First-principles data

Crystal & Symmetry & Case & Theory & Result \\
\hline
Cu-Ru-Mo-Ni compound CuRuMoNi & F$\bar{4}$3m & - & DFT-r2SCAN & mean density of states in a window of roughly ±0.2 eV centred on E$_F$ 1.027 states/eV per atom; mean Fermi speed 2.609 10⁵ m/s \\
TaMoN$_2$ (tantalum molybdenum nitride) & P$\bar{6}$m2 & at 2 GPa & r2SCAN+rVV10 & mean density of states in a window of roughly ±0.2 eV centred on E$_F$ 0.387 states/eV per atom \\
In2O & Pn-3m & - & DFT-PBEsol & mean density of states in a window of roughly ±0.2 eV centred on E$_F$ 0.522 states/eV per atom \\
Nb-Mo compound NbMo$_2$ & Fmmm & - & vdW-DF-cx & mean density of states in a window of roughly ±0.2 eV centred on E$_F$ 0.533 states/eV per atom; mean Fermi speed 8.041 10⁵ m/s; G$_{Hill}$ 105.1 GPa; Young's modulus E in the Hill approximation 276.5 GPa; ν$_H$ 0.315; polycrystalline P-wave velocity 6.309 km s⁻¹ \\
SbAs (antimony arsenide) & R3m & +1.5% shear strain between [11-20] and [0001] & DFT-PBEsol & mean density of states in a window of roughly ±0.2 eV centred on E$_F$ 0.075 states/eV per atom; E$_{strained}$ − E$_{unstrained}$ 0.830 meV/atom; shear stress component 0.705 GPa \\
VSnS2Se2 & - & sheet & WC & mean density of states in a window of roughly ±0.2 eV centred on E$_F$ 0.446 states/eV per atom \\
Ta-W-Ni compound TaWNi$_6$ & P$\bar{6}$m2 & -2.4% biaxial strain in the (0001) plane & LAK & mean density of states in a window of roughly ±0.2 eV centred on E$_F$ 0.400 states/eV per atom \\
Ir$_2$PtPdSi$_4$ (iridium platinum palladium silicide) & Pm & -0.8% biaxial strain in the (001) plane & DFT-r2SCAN & mean density of states in a window of roughly ±0.2 eV centred on E$_F$ 0.157 states/eV per atom; E$_{strained}$ − E$_{unstrained}$ 2.125 meV/atom; mean in-plane stress (negative in compression) -2.956 GPa \\